Simulation summary

Formula  Symmetry  Method  Result
CrMoVW$_{2}$  P2$_{1}$/m  DFT (r2SCAN)  average V Bader charge 0.75 e; average W Bader charge -0.31 e; average Mo Bader charge -0.29 e; average Cr Bader charge 0.15 e
LaNa$_{3}$Te$_{6}$U$_{2}$  C2/m  r2SCAN+rVV10  average Na Bader charge 0.86 e; average La Bader charge 1.73 e; average U Bader charge 1.72 e; average Te Bader charge -1.29 e
C7H6Cl2O3S  P-1  r2SCAN+rVV10  average C Bader charge 0.41 e; average H Bader charge 0.19 e; average O Bader charge -1.22 e; average S Bader charge 0.07 e; average Cl Bader charge -0.21 e
YCo9Ge4  I4/mcm  DFT (r2SCAN)  average Y Bader charge 1.81 e; average Co Bader charge -0.11 e; average Ge Bader charge -0.20 e
P$_{2}$Sc$_{3}$Te  P6$_{3}$/mmc  DFT (r2SCAN)  average Sc Bader charge 1.66 e; average P Bader charge -1.85 e; average Te Bader charge -1.26 e
Co$_{13}$Rh$_{3}$  P-6m2  DFT (r2SCAN)  average Co Bader charge 0.13 e; average Rh Bader charge -0.56 e
AuRuTa$_{2}$  I4/mmm  DFT (r2SCAN)  average Ta Bader charge 1.04 e; average Ru Bader charge -0.80 e; average Au Bader charge -1.29 e
Cl$_{3}$KMn  Pnma  r2SCAN+U  average K Bader charge 0.87 e; average Mn Bader charge 1.46 e; average Cl Bader charge -0.77 e